Calculated properties

Formula & Symmetry & System & Theory & Result \\
\hline
Ba$_2$H$_3$I & P$\bar{3}$m1, no. 164 & - & r²SCANh & ΔH$_f$ -1.1 eV atom⁻¹ \\
AlFO & P31m, no. 157 & - & r²SCAN+D4 & ρ 3.74 g/cc; formation energy ΔE$_{cp}$ relative to the most competing phases 157 meV atom⁻¹ \\
Na$_8$O$_7$Pd$_3$ & P$\bar{6}$, no. 174 & - & the learned potential PET-MAD, at its own relaxed structure and not DFT's & volume after relaxation with a machine-learning potential only 13.15 Å3/atom; formation energy after relaxation with a machine-learned potential only -1.160 eV atom⁻¹; ML-potential energy above competing phases at the potential's own optimised structure 109 meV atom⁻¹ \\
Mn2SiO4 & Fd-3m & double counting: following, kelvin: 600 & PBEsol+DMFT at 600 K & smaller of the magnetic-ion shares of the valence and conduction band edge states in DMFT, taken as 0 when no gap exists or a wide band sets it 0.0 %; DMFT average long-lived local moment per Mn atom 4.8 μB \\